First-principles data

* lithiophilite (LiMnPO4), element: Li: r2SCAN meta-GGA avg. E_bind of Li in the lattice 3.34 eV/atom, average voltage for full Li extraction 3.34 V, volume expansion on Li insertion, relative to the empty host 8.8 %